Calculated properties

We ran r2SCAN on Nb₃IrPt₂ (P4/mmm, #123) and found that its mean Bader basin volume (Nb) is 13.1 Å³, its mean Bader basin volume (Ir) is 18.6 Å³ and its mean Bader basin volume (Pt) is 19.3 Å³.

We ran r2SCAN on Li₃Cu₂Ge₂ (R3̄m, #166) and found that its mean Bader basin volume (Li) is 3.4 Å³, its mean Bader basin volume (Cu) is 17.5 Å³ and its mean Bader basin volume (Ge) is 24.6 Å³.

We ran r2SCAN on Y₃AgSiS₇ (P6₃, #173) and found that its mean Bader basin volume (Ag) is 17.1 Å³, its mean Bader basin volume (Y) is 14.7 Å³, its mean Bader basin volume (Si) is 5.3 Å³ and its mean Bader basin volume (S) is 25.9 Å³.

We ran r²SCAN+rVV10 on C₄H₁₈Cl₆Hg₃N₂O₂S₂ (P1̄, #2) and found that its mean Bader basin volume (Cl) is 29.7 Å³.

When WFe₂P₁₂ (Pbcn, #60) is calculated with r2SCAN, the mean Bader basin volume (W) is 13.9 Å³, the mean Bader basin volume (Fe) is 9.9 Å³ and the mean Bader basin volume (P) is 15.2 Å³.

We ran r2SCAN on LiCeZrN₃ (P2₁/m, #11) and found that its mean Bader basin volume (Li) is 3.4 Å³, its mean Bader basin volume (Ce) is 17.1 Å³, its mean Bader basin volume (Zr) is 11.3 Å³ and its mean Bader basin volume (N) is 17.2 Å³.

When NaCdVO₄ (Cmcm, #63) is calculated with r2SCAN, the mean Bader basin volume (Na) is 8.0 Å³, the mean Bader basin volume (Cd) is 16.6 Å³, the mean Bader basin volume (V) is 7.3 Å³ and the mean Bader basin volume (O) is 15.8 Å³.

When Cu₂SiSe₂S (Cmc2₁, #36) is calculated with r2SCAN, the mean Bader basin volume (Cu) is 14.4 Å³, the mean Bader basin volume (Si) is 8.2 Å³, the mean Bader basin volume (Se) is 27.7 Å³ and the mean Bader basin volume (S) is 24.4 Å³.

We ran r²SCAN+U+rVV10 on Fe₂CrI₈ (Cm, #8) and found that its mean Bader basin volume (Fe) is 14.8 Å³, its mean Bader basin volume (Cr) is 11.9 Å³ and its mean Bader basin volume (I) is 45.7 Å³.

We ran r2SCAN on BaPd₃Pt₂ (P6/mmm, #191) and found that its mean Bader basin volume (Ba) is 23.4 Å³, its mean Bader basin volume (Pd) is 18.1 Å³ and its mean Bader basin volume (Pt) is 19.7 Å³.

We ran r2SCAN on Pd₅PbSi (P4/mmm, #123) and found that its mean Bader basin volume (Pd) is 17.0 Å³, its mean Bader basin volume (Pb) is 18.0 Å³ and its mean Bader basin volume (Si) is 10.1 Å³.

When PrAuSn (P6₃/mmc, #194) is calculated with r2SCAN, the mean Bader basin volume (Pr) is 22.0 Å³, the mean Bader basin volume (Au) is 28.1 Å³ and the mean Bader basin volume (Sn) is 27.9 Å³.